DFT results

A two-dimensional (2D) nanosheet of GaS (two layers, parallel, S over Ga) was studied in LDA, where its computed E_g equals 2.0 eV.
Within PBEsol, TaVNb2C2N2 (space group Pm, #6) (2 + 2 superlattice) is found to have a formation energy from the elements of -0.8 eV/atom.
Within Stillinger-Weber (force field), Cd2SSe (space group P-4m2, #115) is found to have a cell volume per atom of 26 Å3/atom.
Within PBE, diamond-cubic Ge (space group Fd-3m, #227) is found to have a Hill shear modulus of 44.64 GPa, a VRH Young's modulus of 107.6 GPa, a C11 of 104.8 GPa, a C12 of 38.99 GPa and a C44 of 54.75 GPa. Experiment gives Ge (Fd-3m) a shear modulus of 56.4 GPa (treated as isotropic solid), a Young's modulus of 130 GPa, a C11 of 129 GPa (diamond), a C12 of 48.2 GPa (diamond, 298 K) and a C44 of 67.1 GPa (single crystal, 298 K).
Cs2SnPbCl6 (space group P4/mmm, #123) (1 + 1 superlattice) was studied in PBEsol, where its formation energy from the elements equals -1.5 eV/atom.
Within GFN1-xTB (tight binding), InGaPAs (space group P-4m2) (2 + 2 superlattice) is found to have a bulk modulus B of 66 GPa.
Within r²SCAN, HfTiSi2 (space group Pmc21) (3 + 3 superlattice) is found to have a cell volume per atom of 16 Å3/atom.
Within PBE, LiMg (space group P-6m2, #187) (1 + 1 superlattice) is found to have a N(E) within ~0.4 eV of E_F of 0.452 states/eV per atom.
Within PBEsol, Bi2FeRuO6 (space group R3, #146) (1 + 1 superlattice) (remark: doubtful: the average over energy may be far from the value at the Fermi level itself, and can even change the other way) is found to have a N(E) within ~0.4 eV of E_F of 0.694 states/eV per atom.
Within PBEsol, WGeSi (space group Cmmm, #65) is found to have a cell volume per atom of 14 Å3/atom.
Within rev-vdW-DF2, a two-dimensional (2D) nanosheet of GeBi2SeTe3 (two layers, turned 180°, Te over Se) is found to have an a-axis length of 4.259 Å, a nearest-neighbor distance averaged over all atoms of 2.999 Å, a thickness d from the bottommost to the topmost atom of 25.09 Å and an interlayer separation d (center to center) of 14.07 Å.
Within PBE+D3(BJ), HfTiSe2TeS (space group P3m1, #156) (1 + 1 superlattice) is found to have a cell volume per atom of 23 Å3/atom.
Within r²SCAN, LaAgO2 (space group R-3m, #166) is found to have an a-axis length of 3.814 Å, a unit cell dimension c of 18.45 Å, a volumetric mass density of 5.973 g/cc, a nearest-neighbor distance averaged over all atoms of 2.137 Å and an average nearest-neighbor distance around La (CN = 6) of 2.434 Å.
Within r2SCAN+D3(BJ), a two-dimensional (2D) nanosheet of In2S3 is found to have an IP of 7.2 eV.
TaNbTiCN2 (space group Pm) (1 + 1 superlattice) was studied in r²SCAN, where its volumetric mass density equals 8.853 g/cc, its nearest-neighbor distance averaged over all atoms equals 2.095 Å, its a-axis length equals 5.113 Å, its b equals 2.890 Å, its unit cell dimension c equals 5.254 Å and its angle β between the conventional lattice vectors a and c equals 119.1 deg.
Zr2TaTiSi4 (space group Pm, #6) (1 + 1 superlattice) was studied in r²SCAN (remark: doubtful: it includes the strain energy of another functional's geometry), where its formation energy from the elements equals -0.8 eV/atom.
Within r2SCAN+D3(BJ), Be4IBr6Cl (space group Pm, #6) (1 + 1 superlattice) is found to have a cell volume per atom of 27 Å3/atom.
In2Ga4AsPSb4 (space group P3m1, #156) (1 + 1 superlattice) was studied in r²SCAN (remark: doubtful: the gap is so narrow that the bands may be inverted), where its electron effective mass m* equals 0.03 m_e.
A two-dimensional (2D) nanosheet of InGaSeTe (two layers, turned 180°, Te over In) was studied in optB88-vdW (remark: doubtful), where its E_vac − E_CBM equals 4.9 eV.
Within PBE, Ag2InGaSe4 (space group I-4) (3 + 3 superlattice) (remark: doubtful: it includes the strain energy of another functional's geometry) is found to have a formation energy from the elements of -0.4 eV/atom.
HfZrH4 (space group R-3m) was studied in LDA, where its computed E_g equals 0.0 eV.
In2Al2PNSb2 (space group P3m1) (1 + 1 superlattice) was studied in SevenNet-0 (machine-learned potential), where its cell volume per atom equals 25 Å3/atom.
A two-dimensional (2D) nanosheet of SbBiSeTe2 was studied in PBEsol+D3 (remark: doubtful), where its IP equals 5.1 eV.
RuPd (space group R-3m, #166) (1 + 1 superlattice) was studied in PBE, where its N(E) within ~0.4 eV of E_F equals 1.393 states/eV per atom, its direction-averaged ω_p equals 7.263 eV, its intraband plasma energy for polarisation parallel to the basal plane equals 7.230 eV, its ħω_p,c equals 7.329 eV, its orientation-averaged ρλ product equals 4.878 10⁻¹⁶ Ω m² and its ab-plane ρ × λ equals 5.040 10⁻¹⁶ Ω m².